Simulation summary

Q: What does vdW-DF3-opt2 give for a (10-10)-oriented surface of hexagonal scandium iron selenide Sc6FeSe2 (P-62m, hexagonal) (6.3-Å-thick slab)?
A: The near-Fermi-level density of states (DOS, window half-width ≈ 0.2 eV) is 1.221 states/eV per atom.

Task: estimate the r2SCAN result for a (100)-oriented surface of monoclinic PdGeBi (C2/m, monoclinic) (13.1-Å-thick slab).
Answer: near-Fermi-level density of states (DOS, window half-width ≈ 0.2 eV) 0.370 states/eV per atom